First-principles data

| crystal | symmetry | system | method | result |
|---|---|---|---|---|
| monoclinic B3PAsSb | Cm, #8 | - | PET-OMAD-S (machine-learned potential) | incompressibility 135 GPa |
| orthorhombic SnCsH | Ama2, #40 | +0.75% shear strain between [010] and [100] | LDA | E_strain 0.012 meV per atom; shear stress 0.019 GPa |